AgAsBi$_2$S$_2$ (I$\bar{4}$m2), at 1 GPa
functional: DFT (r2SCAN)
remark: without LO-TO splitting
highest Γ-point phonon frequency: 237 1/cm

ordered Ba$_{0.5}$Sr$_{0.5}$FeO$_3$ (Fm$\bar{3}$m)
functional: DFT (PBEsol)
net magnetic moment μ: 0.69 μB per atom